DFT results

Task: estimate the HSEsol result for the (010) surface of Sb4Se3Te3 [C2/m] (8.3 Å film).
Answer: theoretical smallest direct gap 1.269 eV

Q: What does mBJ give for neutral antisite In on the Ga sublattice (InGa) in InGaAl2O6 [R3, #146] (calculated in a cell of 40 atoms)?
A: The theoretical widest gap near the Fermi level is 4.940 eV and the theoretical gap between filled and empty levels is 4.940 eV.

Task: estimate the MACE-MPA-0 (machine-learned potential) result for In4GaSb5 [Imm2, #44] (remark: without LO-TO splitting).
Answer: top optical phonon 192 cm-1

Task: estimate the PBEsol+D3(BJ) result for a sheet of In2SeS [P3m1, #156] (2 monolayers) (remark: doubtful).
Answer: electron affinity 4.95 eV

Task: estimate the GGA-PBE result for Co substituting for Cu in stannite Cu2CdGeSe4 [I-42m] (1 in 8) (remark: doubtful: the moment doesn't fit the electron count, so bands are partly filled on this k-mesh).
Answer: net spin moment of the cell 2.322 μB and largest spin moment on one atom 1.801 μB

Task: estimate the GGA-PBE result for a neutral Y vacancy (VY) (4-fold site) in LaY2LuO6 [Pm, #6] (calculated in a cell of 30 atoms).
Answer: net spin moment of the cell 3 μB and largest spin moment on one atom 0.489 μB

Q: What does PET-MAD-S 1.6 (machine-learned potential) give for ZrWN2 [P-6, #174]?
A: The energy of formation is -1.08 eV/atom.

Q: What does PW91 give for zinc-blende SiGe(110) (H-capped slab of thickness 9.8 Å)?
A: The ionization energy is 4.60 eV.